First-principles data

Nd2MgTiO6 in P21/c was studied in r2SCAN+rVV10, where its mass per unit volume equals 6.42 g/cm^3 and its formation energy with respect to competing phases equals -47 meV/atom.